DFT results

HSE06 hybrid DFT gives In2Cu3Ni in No. 164 ((10-10) plane strained biaxially by +2.4%) a volume of 14.9 Å³/atom. DFT-LDA gives Ga2Fe2YC in No. 123 ((001) plane strained biaxially by +3%) a volume of 13.4 Å³/atom. CHGNet 0.3.0+D3(BJ) (machine-learned potential) predicts that Ga4Te3Se3 in No. 1 (at a pressure of 6 GPa) has a volume of 23.5 Å³/atom. SevenNet-l3i5 (machine-learned potential) gives TaInF6 in No. 166 a volume of 18.2 Å³/atom.